Simulation summary

When NbPS (Immm) is calculated with PBEsol+DMFT, the largest lasting magnetic moment of any d shell in the paramagnetic regime is 0.104 μ_B, the highest instantaneous on-site magnetic moment of the d electrons is 1.660 μ_B and the ratio of the quasiparticle effective mass to the band mass is 1.090. We ran DFT (LDA) on H6IrRbSr (F-43m) and found that its polycrystalline Poisson's ratio ν (Hill average) is 0.312, its polycrystalline longitudinal elastic wave velocity v_l is 3.490 km s⁻¹, its isotropic aggregate V_S is 1.823 km s⁻¹ and its elastic Debye temperature θ_D is 258.2 K. When Al2In3N5 (Imm2) is calculated with PET-OMAD-S (machine-learned potential), the elastic Debye temperature θ_D is 480.7 K. When HgMg2Se5Zn2 (I-4m2) (at 1 GPa) is calculated with DFT-PBEsol (remark: doubtful), the static relative permittivity is 11.0. When Bi3CsRb2SSe3Te2 (Cm) is calculated with r2SCAN+D3(BJ)-ATM, the average ε_∞ is 8.470 and the directionally averaged long-wavelength refractive index is 2.910. We ran DFT-PBEsol on Ca3F2Ge (Cmcm) (remark: without LO-TO splitting) and found that its top zone-centre optical mode is 440 cm-1. We ran mBEEF on Al3InO8Zn2 (R-3m) and found that its calculated E_gap is 3.63 eV. When GaLu2Te (R-3m) is calculated with DFT-PBEsol, the density of electronic states g(E) within roughly 0.2 eV on either side of the Fermi level is 0.338 states/eV per atom, the Fermi-surface average of v_F is 6.151 10⁵ m/s, the Voigt–Reuss–Hill shear modulus is 32.22 GPa, the E_Hill is 83.25 GPa, the elastic stiffness c11 is 102.3 GPa and the elastic stiffness c12 is 37.52 GPa. When AuNiTi2 (P4mm) is calculated with DFT-r2SCAN, the intrinsic resistivity at 300 K is 24.4 uOhm cm. We ran OFR2 on BiFeV (P6_3/mmc) (remark: doubtful) and found that its degree of spin polarisation around E_F is 28.38 % and its maximum local spin moment is 1.459 μ_B. We ran DFT-r2SCAN on lithium zirconium oxide (Cmmm) (remark: doubtful: the cell isn't fully relaxed) and found that its ΔE_f is -3.02 eV per atom. In experiments on Li2ZrO3 (C2/c), the formation enthalpy is -1762.3 kJ/mol (298 K). When Mg2RuZn (Imm2) is calculated with PBEsol+DMFT, the largest lasting magnetic moment of any d shell in the paramagnetic regime is 0.104 μ_B, the highest instantaneous on-site magnetic moment of the d electrons is 1.286 μ_B and the ratio of the quasiparticle effective mass to the band mass is 1.124. When MgO2Zn (P4/nmm) (ε = +3% along [100], all other strain components zero) is calculated with DFT-PBEsol, the energy relative to the unstrained structure is 7.450 meV atom⁻¹ and the axial stress under uniaxial loading (tensile positive) is 8.456 GPa. We ran DFT-HSE06 on BaSI (Immm) and found that its calculated E_gap is 3.31 eV. We ran HSE12s on NbSi2TaW2 (Fmm2) and found that its mean atomic volume is 15.1 A^3/atom. When HfAuCu4 (F-43m) (at 8 GPa) is calculated with optB86b-vdW, the calculated E_gap is 0.00 eV. We ran DFT (LDA) on PtTiY (P4/nmm) (constrained to the YScPt lattice) and found that its density of electronic states g(E) within roughly 0.2 eV on either side of the Fermi level is 1.048 states/eV per atom. When Al4GaP5 (I-4) is calculated with r2SCAN+D3(BJ), the average ε_∞ is 7.702 and the directionally averaged long-wavelength refractive index is 2.775. We ran r2SCAN+rVV10+SOC on Cd2SSe2Zn (P3m1) and found that its ΔE_f is -0.77 eV per atom. When Al4HfV2 (I4/mmm) is calculated with DFT-PBEsol, the ΔE_f is -0.33 eV per atom. We ran DFT-r2SCAN on FLa2NSe (C2/m) and found that its mean atomic volume is 22.1 A^3/atom. When AlGaIn3P5 (R3m) is calculated with PET-MAD-S 1.6 (machine-learned potential), the Voigt–Reuss–Hill shear modulus is 36.06 GPa, the E_Hill is 92.26 GPa, the elastic stiffness c11 is 123.3 GPa, the elastic stiffness c12 is 45.97 GPa, the elastic stiffness c13 is 37.08 GPa and the elastic stiffness c33 is 140.0 GPa. We ran DFT-PBEsol on As2BrCa4I (R-3m) (under +1.5% shear between [11-20] and [1-100]) and found that its calculated min. direct gap is 1.618 eV. We ran DFT-r2SCAN on HgMg2S5Zn2 (R3m) (constrained to the Mg2HgZn2Se5 lattice) and found that its lowest q = 0 optical phonon frequency ν_opt (minus sign if imaginary) is 29.72 cm-1.